Calculated properties

crystal & symmetry & theory & remark & energy of mixing ΔE$_{mix}$ (reference states: In$_4$N$_2$PAs and Al$_4$N$_2$PAs, both in space group I-4) [meV per atom] \\
\hline
triclinic Al$_2$AsIn$_2$N$_2$P & P1, no. 1 & AM05 & doubtful: it includes the strain energy of another functional's geometry & -10.41 \\